We ran r2SCAN+rVV10 on the WCd8Hg3Te12 (111) surface (P1, #1) and found that its surface energy per unit area is 0.29 J m⁻².

We ran r2SCAN meta-GGA on TaTiSbO6 (P-1, #2) and found that its crystal density is 6.70 g cm⁻³, its formation energy with respect to competing phases is 8 meV atom⁻¹ and its cohesive energy Ec is 6.27 eV atom⁻¹.